Calculated properties

r2SCAN+rVV10 gives one NO molecule in H-free amorphous silicon oxycarbide with 9 at.% C (Si42C10O64 model) (site of lowest insertion energy in one supercell, nearest atom of the unperturbed glass 3.04 Å from its center, tightest contact N–O 2.99 Å, thermal motion neglected) (remark: the glass is a bond-switching model; the search can miss sites where the gas takes an electron or reacts) a rigid-host harmonic ω_max of the guest of 1990 1/cm, a 2nd highest harmonic frequency of the guest (host atoms fixed) of 160 1/cm, a 3rd highest harmonic frequency of the guest (host atoms fixed) of 130 1/cm, a 4th highest harmonic vibrational wavenumber of the guest in the rigid glass of 100 1/cm, a 5th highest harmonic vibrational wavenumber of the guest in the rigid glass of 60 1/cm and a 6th highest harmonic vibrational wavenumber of the guest in the rigid glass of 50 1/cm.
DFT-HSE06 predicts that the Sn_{Si}-N_{Si} associate in silicon-I (charge 0, spin 1/2, about C3v symmetry, nucleus: Si with 4 Si at 2.34 to 2.36 Å, 3.94 Å from the atom with the most spin, mean of 3 alike) (remark: the isotropic part lacks core polarization) has a ²⁹Si principal hyperfine coupling constant (smallest in magnitude) of -17.7 MHz, a ²⁹Si hyperfine parameter A_2 (principal values ordered by magnitude) of -19.0 MHz and a largest-magnitude principal value of the ²⁹Si hyperfine tensor of -25.4 MHz.
HISS predicts that V_{Si} in hafnon (hafnium silicate) (μ_tot(q = -2) = 2 μB, μ_tot(q = -3) = 1 μB) (remark: one charge is never the lowest (negative U); the spin is unsure; such values missed their lab check) has a vertical emission energy for recombination of a conduction band electron with the defect in charge state -2 of 2.98 eV, a vertical electron photoionization energy of the defect in charge state -3 of 6.48 eV, a photon energy of vertical emission on hole capture at charge -3, if radiative of 1.73 eV and a vertical valence-band-to-defect transition energy, initial charge -2 of 5.23 eV.
HSE06 ΔSCF on r2SCAN geometries predicts that the V_{N}-V_{Ga} associate in wurtzite gallium nitride [P6_3mc, no. 186] (charge 0, atom: N with 3 Ga at 1.85 to 1.86 Å, 2.1 Å from the defect) (remark: such values missed their lab check) has a N 1s binding energy shift with respect to the pristine bulk of -1.62 eV.
rev-vdW-DF2 gives the band of the O-H stretch of OH bonded to Hf (3 modes per cell) on hydroxylated monoclinic HfO2(-111), with 2.3 terminal OH and 2.3 bridging OH per nm² (1.3 nm² cell) (remark: not checked against measurements) an IR intensity per cell with the field normal to the surface of 35 km/mol.
RPBE on rescaled rev-vdW-DF2 geometries gives F substituting for one Al atom in the outermost atomic layer of Al-terminated Al3Ti(110) (fluorine relaxes away from the ideal site) (remark: the same calculation in rev-vdW-DF2 missed its lab check on pure metals) a F_Al defect formation energy with chemical potentials fixed by gas-phase HF minus ½ H2 for F and the elemental solid for Al of -0.31 eV and an energy change on moving the impurity to this site from an equivalent site 5.4 Å below the surface of -2.73 eV.
DFT (LDA) predicts that P42/nmc tetragonal ZrO2, Al on 6.25% of cation sites, compensating O vacancies on 1.56% of O sites (in-plane cell vectors of the polar phase's (001) plane scaled by -3% biaxial strain, own orientation of lowest energy, one special quasi-random Zr30Al2O63 cell) (remark: the same calculation in r2SCAN+rVV10 missed its lab check) has an average low-frequency dielectric constant at constant strain of 32.3, a mechanically clamped static dielectric constant in the film's thickness direction, with the fourfold axis in that direction of 20.1, a minimum principal static dielectric constant (clamped, constant strain) of 20.1, an ε_2^S (static, ε_1^S ≤ ε_2^S ≤ ε_3^S, principal values) of 34.1 and a highest principal static relative permittivity at constant strain of 42.8.
LAK gives an O vacancy in a stack of monoclinic HfO2(010) sandwiched between Mo(110) electrodes (in m-HfO2, 7.1 Å from the outermost atomic plane of the electrode at interface 2, coordinated by 3 Hf, 9.4×10¹³ cm⁻²) (remark: one site in one model) a defect charge state in electronic equilibrium with the electrode of 0.00 e and a defect-induced gain in Bader electrons of the electrode of 0.02.
ωB97M-V/SMD//B3LYP-D4 predicts that H2SO4-mediated Si–O bond hydrolysis in SiF3–OSiH3 (SiO2 cluster model) in water (associative mechanism, 3 additional explicit waters, preformed etchant complex at 1 mol/L) (remark: this method missed its lab check) has an activation free energy at 25 °C (largest rise from the reactants or any earlier minimum) of 45.8 kJ mol⁻¹ and a log10 of the Eyring rate constant per bond (s⁻¹) at 25 °C and 1 M preassociated etchant of 4.8.
DFT-HSE06 gives Ru on Zr's site in monoclinic ZrO2 [P21/c] (net spin 1 μB at charge -3 and 0 μB at charge -4, in a metastable form at charge -3) (remark: one charge is never the lowest (negative U); a lower electronic state was found; the carrier changes its orbital on the way; one vibration describes it poorly; the host also self-traps holes; such barriers missed their lab check, and real ones can be far lower) a Marcus hole-capture barrier, q = -4 of 1.40 eV.
PBE0-D3(BJ)//ωB97X-D3(BJ) predicts that Co(OH)2 → Co(OH) + OH (gas phase) (remark: not checked against measurements) has a bond dissociation energy at 0 K of 4.23 eV.
r2SCAN (VASP) gives Se substituting for As at the (111) coherent twin boundary in gallium arsenide (GaAs) [F-43m, no. 216] (rotational twin, q = +1, referenced to the corresponding bulk site on the polar fault's low-energy side) (remark: not checked against measurements; uncertain by about 0.005 eV from the potential step across the fault) an E_seg (hexagonal stacking, 1.2 Å from the fault midplane toward the cation face) of -0.025 eV, an E_site (cubic stacking, 2.1 Å from the fault midplane toward the anion face) of -0.006 eV, a site energy at 4.5 Å from the fault center toward the cation face (cubic stacking) of 0.002 eV and an E_site (cubic stacking, 5.3 Å from the fault midplane toward the anion face) of 0.000 eV.
DFT-r2SCAN gives an In atom (bonded to 6 O; 2.74 Å from the defect) at interstitial H (charge +1; as a hydroxyl; nearest metals Zn at 2.3 Å, In at 2.6 Å, In at 2.7 Å, In at 2.8 Å and In at 2.8 Å) in amorphous In-Zn-O with In:Zn = 2:1 (remark: such values missed their lab check, which had only other elements; a learned potential made the glass; the sign means little, as η is near 1) an indium-115 quadrupolar coupling C_Q of -211 MHz and an electric field gradient asymmetry parameter of 0.94.
HSE06 on r2SCAN+rVV10 geometries predicts that La-substituted wurtzite AlN (8.33% cation-site substitution) ((0001) thin film, in-plane biaxial strain +3%, one Al44La4N48 quasirandom supercell, homogeneous ferroelectric switching along the path through the planar h-BN-like configuration) (remark: not checked against measurements) has a ferroelectric switching barrier of 260.8 meV per formula unit.
DFT-PBEsol gives a random distribution of interstitial nitrogen in nickel monoaluminide (NiAl) [Pm-3m, no. 221] (11.8 defects per 100 lattice sites) a ρ_calc of 5.81 g/cm3 and a volume change relative to the perfect crystal with the same number of lattice sites (uncertainty at least 0.5 percentage points) of 8.8 %.
r2SCAN ΔSCF on r2SCAN+rVV10 geometries predicts that an I atom (bonded to Si; one of 2 alike) of gaseous diiodosilane (SiH2I2) (single molecule in vacuum) has an I 3d5/2 core ionization energy (vacuum-level reference, calibrated using one measured peak) of 626.64 eV, an I 3d5/2 binding energy minus that of I bonded to H in gaseous HI of -0.92 eV, a ΔBE_initial(I 3d5/2) vs. I bonded to H in HI(g) of -0.09 eV and a final-state term of ΔBE(I 3d5/2) vs. gas-phase HI (reference I bonded to H) of -0.83 eV.